## Cd₃In₂GaP₃Se₃ (#8)
DFT-HSE06 results
lowest optical phonon at the zone centre (negative if imaginary): 48.08 cm⁻¹

## NaCeOsH6 (F-43m), at 8 GPa
PBEsol+SOC results
net magnetic moment: 0.11 μB per atom

## ordered Hf₀.₅Zr₀.₅B₂ (#47), 1 + 1 superlattice
BEEF-vdW results
density of states within about 0.4 eV of the Fermi level: 0.100 states/eV per atom

## Sr₂Bi₂O₇ (#74), -2.4% uniaxial strain along [001]
DFT-HSE06 results
calculated band gap: 1.81 eV

## Nb₆CuAg₃ (#38)
PET-OMat-S (machine-learned potential) results
volume: 17.6 Å³ per atom

## NaAgTe (Cmme)
PBEsol+D3(BJ) results
remark: doubtful: it relaxed to a cell whose proportions differ from the given one's by over 8%
mean electron effective mass: 0.35 electron masses

## Ru₄Al₃Ge (#229)
PET-OMAD-S (machine-learned potential) results
bulk modulus: 211 GPa

## PdAu₂In (#123)
LAK results
volume: 19.0 Å³ per atom